At the DFT-r2SCAN level, YRh2 on GaAs(110) shows an interface energy per unit area of 0.06 J/m2. According to DFT-r2SCAN, Co2Si on a β-Ga2O3(001) substrate has an interface energy per unit area of 1.33 J/m2. According to r2SCAN+rVV10, Cr(110)/HfC(110) has an interface distance d_int of 1.58 Å. At the r2SCAN+rVV10 level, monolayer GaSe on Nb(100) (remark: the sheet didn't stay whole) shows an unrelaxed separation energy per unit area of 5.229 J/m2, a vertical distance between the monolayer and the surface of 1.606 Å, a WF of the contact of 3.676 eV and a vacuum level change (sheet-covered minus bare surface) of 1.299 eV. At the r2SCAN+rVV10 with HSE06 band edges level, F-43m CdS(110) on Pnma YScO3(001) shows a valence band step from the substrate to the film of 0.64 eV and a conduction band step from the substrate to the film of -3.55 eV. At the r2SCAN+rVV10 with HSE06 band edges level, As2Te3(201) [C2/m]/Cu2CdGeTe4(001) [I-42m] shows a valence band step from the substrate to the film of -0.44 eV and a conduction band step from the substrate to the film of -0.30 eV. At the r2SCAN+rVV10 level, P63/mmc Sm(0001) on F-43m HfPdSn(110) (remark: this method failed a lab check: work of separation) shows a W_sep of 2.94 J/m2. According to r2SCAN+rVV10 with dielectric-dependent hybrid r2SCAN band edges, CdSiAs2(110) [I-42d]/InGaP2(100) [P-4m2] [zincblende (110)] (remark: not checked against measurements) has a valence band step from the substrate to the film of 0.19 eV and a conduction band step from the substrate to the film of -0.16 eV.